{"formula": "MoS4Ti", "sg": "P-6m2", "xc": "GFN1-xTB (tight binding)", "remark": "doubtful: it relaxed to a cell whose proportions differ from the given one's by over 8%", "density of states within about 0.4 eV of the Fermi level [states/eV per atom]": 0.438}